Formula & Space group & System & Theory & Remark & Result \\
\hline
ordered Hf0.5Zr0.5O2 & Pc, no. 7 & tantalum–yttrium defect pair (Ta_Hf–Y_Zr), polar o-phase, (001) planes stacked Hf/Zr/Hf/Zr, q = -1, spin state S = 1/2, local symmetry ~C1 & DD-PBE0 on HSE06 geometries & - & sum of Hf atomic spin populations 0.01 electrons; sum of O atomic spin populations 0.23 electrons; sum of Ta atomic spin populations 0.68 electrons; sum of Y atomic spin populations 0.00 electrons; sum of Zr atomic spin populations 0.08 electrons \\
α-quartz SiO2 & P3221, no. 154 & hafnium–magnesium defect pair (Hf_Si–Mg_Si), spin-1/2 center with charge -1 and roughly C1 symmetry & r2SCAN on HSE06 geometries & HSE06, which gave the structure, may spread the hole too far & sum of Hf atomic spin populations 0.00 electrons; sum of Mg atomic spin populations -0.01 electrons; sum of O atomic spin populations 1.01 electrons; sum of Si atomic spin populations 0.00 electrons \\
HfSiO4 & I41/amd, no. 141 & silicon–titanium defect pair (Si_Hf–Ti_Hf), spin-1/2 center with charge +1 and roughly C1 symmetry & HSE06 & - & sum of Hf atomic spin populations -0.01 electrons; sum of O atomic spin populations 1.03 electrons; sum of Si atomic spin populations -0.02 electrons; sum of Ti atomic spin populations 0.00 electrons \\
hexagonal La2O3 & - & hafnium–vacancy defect pair (Hf_La–V_La), spin-1/2 center with charge -3 and roughly C1 symmetry & HSE06 & not fully relaxed; probably depends on the cell's size & sum of Hf atomic spin populations 0.01 electrons; sum of La atomic spin populations 0.51 electrons; sum of O atomic spin populations 0.48 electrons \\
monoclinic HfO2 & P21/c, no. 14 & silicon–tungsten defect pair (Si_Hf–W_Hf), spin-1/2 center with charge +1 and roughly C1 symmetry & r2SCAN on HSE06 geometries & - & sum of Hf atomic spin populations 0.05 electrons; sum of O atomic spin populations 0.22 electrons; sum of Si atomic spin populations 0.00 electrons; sum of W atomic spin populations 0.73 electrons \\